Calculated properties

PET-MAD-S 1.6 (machine-learned potential) gives InRh2CaSi (I4mm) (at 5 GPa) a cell volume per atom of 18.3 A^3/atom. DFT-PBEsol predicts that Hg3SSe2 (P3m1) (at 4 GPa) has a cell volume per atom of 26.0 A^3/atom. rev-vdW-DF2 predicts that HfAg2LiNaS4 (P-42m) (-2% biaxial strain in the (001) plane) has a cell volume per atom of 24.3 A^3/atom. DFT-HSE06 gives NbTlBa2O6 (I4/m) a cell volume per atom of 14.8 A^3/atom.